When BiNbTe3Se (Pmn21) is calculated with PBE+D3(BJ) (remark: doubtful: the cell and its end members may not have kept one structure), the mixing energy relative to BiNbTe4 and BiNbSe4 in the Pmn21 structure is 12.01 meV per atom.